DFT results

Task: estimate the r2SCAN+rVV10//rev-vdW-DF2 result for the elementary step CHCHCHC(ad) → CHCHC(ad) + CH(ad) on TiSi(210) terminated by Si atoms (axis order b < c < a) (remark: the same calculation in rev-vdW-DF2 missed its lab check).
Answer: activation barrier from the adsorbed reactant 1.78 eV

Task: estimate the RPBE//rev-vdW-DF2 result for the reaction C2H6* → C2H5* + H* on Ni(111) (remark: the reactant is unbound in this method, so this means little).
Answer: activation barrier from the adsorbed reactant 1.07 eV

Task: estimate the rev-vdW-DF2 result for the elementary step SiI₃CH₂CHCH₂* → CH₂CHCH₂* + SiI₃* on Si-terminated PtSi(011) (b < a < c setting) (remark: this method missed its lab check; a much lower path may exist; only an estimate, as no saddle converged).
Answer: activation barrier from the adsorbed reactant 1.40 eV and energy of the transition state relative to the gas-phase reactant -0.63 eV

Q: What does rev-vdW-DF2 give for the reaction Mo(CH2CHCH2)(Cp)* → Mo(Cp)* + CH2CHCH2* on Mo(110) (remark: this method missed its lab check)?
A: The activation barrier from the adsorbed reactant is 0.58 eV.

Task: estimate the optB88-vdW//rev-vdW-DF2 result for RuCl₂(CO)₂(ads) → RuCl₂(CO)(ads) + CO(ads) on Ru(0001) (remark: the same calculation in rev-vdW-DF2 missed its lab check).
Answer: activation barrier from the adsorbed reactant 0.52 eV

Task: estimate the RPBE//rev-vdW-DF2 result for CH₃C* dissociation to CH₂C* and H* on Mo/Si-terminated t-MoSi₂(110).
Answer: activation barrier from the adsorbed reactant 0.82 eV

Task: estimate the rev-vdW-DF2 result for CH₃CH₂CH₂(a) → CH₃CHCH₂(a) + H(a) on Al₃Sc(111)-Al/Sc (remark: this method missed its lab check).
Answer: activation barrier from the adsorbed reactant 0.75 eV

Q: What does RPBE//rev-vdW-DF2 give for the reaction cod* → cyclo[CCH2CH2CHCHCH2CH2CH]* + H* on Ir(211) (cod: 1,5-cyclooctadiene)?
A: The activation barrier from the adsorbed reactant is 0.65 eV and the energy of the transition state relative to the gas-phase reactant is -0.85 eV.

Task: estimate the optB88-vdW//rev-vdW-DF2 result for SiCl* dissociation to Cl* and Si* on δ-Ni₂Si(100) with Ni termination (indexed with b < a < c) (remark: the same calculation in rev-vdW-DF2 missed its lab check; the saddle is mainly another motion than the bond's breaking).
Answer: activation barrier from the adsorbed reactant 0.35 eV

Q: What does optB88-vdW//rev-vdW-DF2 give for the CH(a) → C(a) + H(a) step on an Al₃Ta(110) slab with Al termination (remark: the same calculation in rev-vdW-DF2 missed its lab check)?
A: The activation barrier from the adsorbed reactant is 1.85 eV.

Q: What does r2SCAN+rVV10//rev-vdW-DF2 give for the reaction H2* → 2 H* on Al/Co-terminated CoAl(110) (remark: the same calculation in rev-vdW-DF2 missed its lab check; it probably has a faster way to split; the saddle is mainly another motion than the bond's breaking; the slab's lower magnetic state isn't used)?
A: The activation barrier from the adsorbed reactant is 0.01 eV and the energy of the transition state relative to the gas-phase reactant is -0.03 eV.

Task: estimate the rev-vdW-DF2 result for the reaction SiF* → F* + Si* on Si-terminated Mo3Si(110) (remark: this method missed its lab check).
Answer: activation barrier from the adsorbed reactant 0.49 eV

Task: estimate the optB88-vdW//rev-vdW-DF2 result for the reaction cyclo[C(CH2CH3)CH2CH2CHCH]* → EtCpH* + H* on Si-terminated NiSi2(111) (EtCpH: 1-ethylcyclopentadiene) (remark: the same calculation in rev-vdW-DF2 missed its lab check; the barrier may be too low, as DFT didn't follow the whole path).
Answer: activation barrier from the adsorbed reactant 1.20 eV

Q: What does rev-vdW-DF2 give for CH₃NH₂_ads → CH₂NH₂_ads + H_ads on silicon-terminated tetragonal WSi₂(112) (remark: this method missed its lab check)?
A: The activation barrier from the adsorbed reactant is 1.65 eV and the energy of the transition state relative to the gas-phase reactant is 0.37 eV.

Task: estimate the rev-vdW-DF2 result for the reaction HBr* → Br* + H* on Si-terminated ZrSi2(021) (axes c < a < b) (remark: this method missed its lab check; the saddle is mainly another motion than the bond's breaking).
Answer: activation barrier from the adsorbed reactant 0.11 eV and energy of the transition state relative to the gas-phase reactant -0.21 eV

Task: estimate the rev-vdW-DF2 result for the reaction CH3OH* → CH3O* + H* on Pt(111) (remark: this method missed its lab check).
Answer: activation barrier from the adsorbed reactant 0.80 eV and energy of the transition state relative to the gas-phase reactant 0.23 eV

Q: What does rev-vdW-DF2 give for the reaction Ta((CH3)3CN)(N(CH3)2)2(NH2)* → Ta((CH3)3CN)(HN(CH3)2)(N(CH3)2)(NH)* on N-terminated ε-TaN(10-11) (remark: this method missed its lab check)?
A: The activation barrier from the adsorbed reactant is 0.84 eV.

Task: estimate the r2SCAN+rVV10//rev-vdW-DF2 result for Mo(NH₂)F₂* decomposition to Mo(NH₂)F* + F* over Mo/N-terminated β-Mo₂N(001) (remark: the same calculation in rev-vdW-DF2 missed its lab check).
Answer: activation barrier from the adsorbed reactant 0.56 eV

Q: What does optB88-vdW//rev-vdW-DF2 give for dissociation of adsorbed RuO₃(OH) into RuO₄* and H* on Al-terminated RuAl(100) (remark: the same calculation in rev-vdW-DF2 missed its lab check)?
A: The activation barrier from the adsorbed reactant is 1.32 eV.

Q: What does optB88-vdW//rev-vdW-DF2 give for the reaction CHOH* → CH* + OH* on N/Ti-terminated TiN(100) (remark: the same calculation in rev-vdW-DF2 missed its lab check)?
A: The activation barrier from the adsorbed reactant is 0.27 eV.

Task: estimate the rev-vdW-DF2 result for the reaction cyclo[CH(Si)CHCHCHCH]* → (Cp)* + Si* on Si-terminated MnP-type RhSi(011) (axes b < a < c) (remark: this method missed its lab check).
Answer: activation barrier from the adsorbed reactant 0.35 eV

Q: What does optB88-vdW//rev-vdW-DF2 give for the dissociation of Al(N(CH₃)₂)(C₂H₅)* into Al(C₂H₅)* and N(CH₃)₂* on Al-terminated γ-TiAl(110) (remark: the same calculation in rev-vdW-DF2 missed its lab check)?
A: The activation barrier from the adsorbed reactant is 0.72 eV.

Task: estimate the r2SCAN+rVV10//rev-vdW-DF2 result for the reaction Cu(cyclo[CH2CH2CHCHCH2CHCHCH])* → Cu* + cyclo[CH2CH2CHCHCH2CHCHCH]* on Cu(111) (remark: the same calculation in rev-vdW-DF2 missed its lab check; DFT didn't follow the whole path).
Answer: activation barrier from the adsorbed reactant 0.58 eV

Q: What does RPBE//rev-vdW-DF2 give for the dissociation of SiH₃N(C(CH₃)(NCH₃))(CH₃)* into SiH₂N(C(CH₃)(NCH₃))(CH₃)* and H* on Ni/Si-terminated NiSi(111) (remark: the barrier may be too low, as DFT didn't follow the whole path; it probably has a faster way to split)?
A: The activation barrier from the adsorbed reactant is 0.09 eV and the energy of the transition state relative to the gas-phase reactant is -0.34 eV.